Computed values

Within PBEsol, CoPt7Ge4 [Pm, #6] (+3% (001) biaxial strain, out-of-plane dimension fixed) is found to have an electronic DOS in a window of about ±0.4 eV centered on the Fermi energy of 0.429 states/eV per atom and an average in-plane stress (tensile positive) of 10.69 GPa. A 2D sheet of Sn2ZrS6 was studied in PBEsol, where its electron affinity equals 5.7 eV. GaBN2 [P3m1, #156] (biaxially strained by +2% in the (0001) plane) was studied in LDA, where its mean atomic volume equals 9 Å3/atom. BaZnCd6 [P4/mmm, #123] (biaxially strained by -1% in the (110) plane) was studied in r2SCAN, where its mean atomic volume equals 25 Å3/atom. NiSiP2 [P-4m2, #115] was studied in r2SCAN, where its electronic DOS in a window of about ±0.2 eV centered on the Fermi energy equals 0.392 states/eV per atom and its Fermi velocity averaged over the Fermi surface equals 5.132 10⁵ m/s. Within PBEsol, Mg2SnZn2Te5 [I-4m2, #119] is found to have a hole effective mass (harmonic mean over directions) of 0.797 m_e. Within HSE06, Y3Sb2Te [P-3m1, #164] is found to have a compression modulus of 64 GPa. Eu2Zn7Al [P-4m2, #115] (-1% uniaxial strain parallel to [110]) was studied in HSE06, where its largest local spin magnetic moment μ_spin equals 6.994 μB, its E_strain equals 0.346 meV atom⁻¹ and its σ_uniaxial (tensile > 0) equals -0.482 GPa.